MACE-MPA-0 (machine-learned potential) predicts that Nb2 O8 Sc1 Y1 (I-4) (remark: doubtful: the cell and its end members may not have kept one structure) has a mixing energy relative to YNbO4 and ScNbO4 in the I41/a structure of 16.59 meV/atom.